Computed values

## GdLu3O6 (Ia-3, no. 206)
r2SCAN meta-GGA results
shear modulus: 70 GPa
Young's modulus E: 184 GPa